Simulation summary

compound; space group; method; remark; highest phonon wavenumber at q = 0 (without LO–TO splitting) [cm⁻¹]
MnGaV2O8; P-1; r2SCAN+U; without LO-TO splitting; 968